Simulation summary

1. MgNi4O5 (P63/mmc): r2SCAN+U site magnetic moment (max.) 1.67 μ_B, μ_0M 0.00 T, energy gain of the FM state over the most stable alternative spin configuration -76 meV per magnetic atom
2. Hg2ZnS3 (Cmc21): r2SCAN+rVV10 bulk modulus B 68 GPa
3. tetragonal silver platinum oxide (Ag3Pt3O8) (P41212): r2SCAN volume 13 Å^3/atom
4. monoclinic zinc phosphorus trisulfide (C2/m): r2SCAN+rVV10 volume 20 Å^3/atom
5. tetragonal scandium platinum tin telluride (Sc2Pt2SnTe) (P-4m2), (112) surface plane: r2SCAN+rVV10 workfunction 4.0 eV
6. trigonal Mg6Ni3CdZn2Sb3Te6 (P3m1): r2SCAN+rVV10 bulk modulus B 66 GPa
7. trigonal InAlTeO6 (P-31c): r2SCAN+rVV10 electron density-of-states effective mass 0.31 m_e, hole density-of-states effective mass 22.58 m_e, minimum interband spacing to the next-higher band over near-edge electron states 1.71 eV, electron effective mass in the lightest direction 0.30 m_e, heaviest principal electron mass 0.33 m_e, energy of the lowest opposite-spin conduction state above the conduction band minimum 0.00 eV
8. triclinic Sr21B6N20 (P1): r2SCAN volumetric mass density 4.22 g/cm3, energy relative to competing phases 34 meV atom⁻¹, cohesive energy (E_coh) 4.66 eV/atom
9. hexagonal Co-Ni compound CoNi2 (P63/mmc): r2SCAN volume 11 Å^3/atom
10. triclinic Ca17AuMo5ReO36 (P1), (10-2) surface plane: r2SCAN surface energy σ 0.9 J m⁻²
11. Sr4Co3IrO12 (Im-3m): r2SCAN site magnetic moment (max.) 2.60 μ_B, μ_0M 0.62 T, magnitude of the spin polarisation P at the Fermi energy 38 %, energy gain of the FM state over the most stable alternative spin configuration 23 meV per magnetic atom
12. Ba2La2Bi3 (R-3m): r2SCAN+rVV10 volume 45 Å^3/atom
13. monoclinic LiCu7Mo3O16(ClO4) (Pm): HSE06 (remark: the magnetic order is undecided) magnetic moment 0.0 Bohr magnetons per atom
14. half-Heusler ZrPdSn: r2SCAN magnetic moment 0.0 Bohr magnetons per atom
15. cubic tantalum platinum gallium carbide (Ta3PtGa2C) (Fd-3m): r2SCAN volumetric mass density 14.61 g/cm3, energy relative to competing phases -49 meV atom⁻¹, cohesive energy (E_coh) 6.80 eV/atom, total DOS at the Fermi energy 0.40 per eV per atom
16. monoclinic silver vanadium fluoride (AgVF6) (C2/m): r2SCAN volume 14 Å^3/atom
17. RaHgTe2 (I4/mcm): an optimally tuned hybrid (PBE-based) tuned percentage of short-range HF exchange 37.3 %, spatial spread of the Wannier orbital on which the hybrid functional is tuned 3.46 Å²
18. rhombohedral LaZnSbO (R-3m): HSE06 magnetic moment 0.0 Bohr magnetons per atom
19. tetragonal TbBiCu2O2S2 (P4mm): HSE06 (remark: 4f moments left out) magnetic moment 0.0 Bohr magnetons per atom
20. monoclinic Hf6Ge7Se7 (P2/c): r2SCAN+rVV10 shear elastic modulus 71 GPa, elastic modulus 174 GPa
21. orthorhombic titanium tungsten beryllium silicide (Ti3W3Be4Si2) (Amm2), (304) surface plane: r2SCAN surface energy σ 3.1 J m⁻²
22. triclinic lithium calcium magnesium fluoride (LiCa7Mg16F48) (P1): r2SCAN volumetric mass density 2.84 g/cm3, energy relative to competing phases 59 meV atom⁻¹, cohesive energy (E_coh) 5.02 eV/atom
23. WN2 (P6422), (10-10) surface: r2SCAN IP 6.3 eV
24. Sr19SiO20 (P21), (101) surface: r2SCAN surface energy σ 0.8 J m⁻²
25. rhombohedral nickel indium tin antimonide (Ni2InSn2Sb) (R-3m): PBEsol volume 20 Å^3/atom
26. monoclinic LiOH·H2O (Pm): r2SCAN+D4 formation energy -1.4 eV/atom [measured: LiOH(H2O) (C2/m): formation enthalpy = -1.3643 eV/atom (single crystal, 298 K)]
27. orthorhombic chromium molybdate (Pbcn), (100) surface plane: r2SCAN surface energy σ 0.5 J m⁻²
28. NiCu8Ge3 (P63), (11-20) surface, no spin: r2SCAN surface energy σ 1.2 J m⁻²
29. monoclinic magnesium cadmium beryllium telluride (Mg2CdBe2Te5) (P21): r2SCAN+rVV10 formation energy -0.7 eV/atom
30. rhombohedral lanthanum nickel sulfide (La2Ni2S) (R-3m): r2SCAN (remark: the magnetic order is undecided) magnetic moment 0.0 Bohr magnetons per atom
31. rhombohedral magnesium orthotellurate (R3): HSE06 theoretical E_g^dir 5.15 eV
32. tetragonal YBi2O4Cl (P4/mmm): r2SCAN+U formation energy -2.3 eV/atom